Simulation summary

With HSE06 on r2SCAN geometries, we obtain for crystalline GaSb (F-43m) containing 6.25 Te_Sb impurities per hundred Sb sites (1.1×10²¹ cm⁻³) (ordered doping with neutral centers, lattice parameters constrained to undoped r2SCAN+rVV10 values, excluding spin-orbit coupling) (remark: not checked against measurements) a conduction band energy at the L point with respect to the CBM in the pristine host of 0.178 eV, a change from undoped to doped in the band-edge-referenced energy of the L conduction valley of 0.054 eV, an E_c(0.81 ΓX) − E_CBM in the undoped host of 0.527 eV and a shift in CB valley position relative to E_C after doping, at 0.81 of the distance from the zone center to X of 0.064 eV.
Calculations on GaP (F-43m) with Tl on 3.12% of the Ga sites (7.7×10²⁰ cm⁻³) (periodic array of neutral dopants, at the undoped r2SCAN lattice, no spin-orbit coupling) with HSE06 on r2SCAN geometries (remark: not checked against measurements) yield a conduction band energy at the L point with respect to the CBM in the pristine host of 0.240 eV, a change from undoped to doped in the band-edge-referenced energy of the L conduction valley of -0.011 eV, a Γ-valley energy relative to the conduction band minimum in the undoped host of 0.508 eV and a Gamma-valley energy shift with respect to the CB edge due to doping of -0.028 eV.